Calculated properties

- a free-standing (011) film of 3 cation layers cut from antipolar orthorhombic (Pbca) Hf0.5Zr0.5O2, indexed on a 10.0 × 5.2 × 5.1 Å cell, Hf and Zr in alternate planes, bare: r2SCAN+rVV10 (remark: not checked against measurements; the film left that phase as it relaxed, and what it became depends on the search) effective coordination number in cation layer 1, counted from the surface with the higher vacuum level 4.9, effective coordination number in cation layer 2, counted from the surface with the higher vacuum level 5.5, effective coordination number in cation layer 3, counted from the surface with the higher vacuum level 5.0
- Pca2_1 HfO₂ (011) slab in vacuum (8 cation layers), polar axis c, in-plane lattice relaxed, with areas as cut, with 1 × (OH⁻ added on the positive face and H⁺ added on the negative face) per 37 Å² cell: r2SCAN+rVV10 (remark: not checked against measurements) effective coordination number in cation layer 1, counted from the positively polarized surface 5.6, effective coordination number in cation layer 2, counted from the positively polarized surface 6.5, effective coordination number in cation layer 3, counted from the positively polarized surface 6.8, effective coordination number in cation layer 4, counted from the positively polarized surface 6.7, effective coordination number in cation layer 5, counted from the positively polarized surface 6.7, effective coordination number in cation layer 6, counted from the positively polarized surface 6.7
- M-phase (P21/c) ZrO₂ (111) film with 5 layers of metal ions and vacuum on both sides, with 1 × (O replaced by 2 F) on each face per 49 Å² cell: r2SCAN+rVV10 (remark: not checked against measurements) effective coordination number (ECoN) of cation layer 1, counted from the surface (average of the two surfaces) 5.8, effective coordination number (ECoN) of cation layer 2, counted from the surface (average of the two surfaces) 6.7, effective coordination number (ECoN) of cation layer 3, counted from the surface (average of the two surfaces) 6.7